Computed values

Fe<sub>2</sub>O<sub>9</sub>Sr<sub>3</sub>Zr [#164], Va<sub>Fe</sub><sup>×</sup> defect, 45-atom supercell, referenced to the pure elements by BEEF-vdW (remark: doubtful: it includes the strain energy of another functional's geometry) => formation energy E<sub>f</sub> 5.32 eV
Bi<sub>2</sub>NaO<sub>6</sub>Ru [#146], Ru<sub>Bi</sub><sup>×</sup> defect (site 1 of 2), 30-atom supercell, referenced to the pure elements by SCAN (remark: doubtful: it includes the strain energy of another functional's geometry) => formation energy E<sub>f</sub> 1.20 eV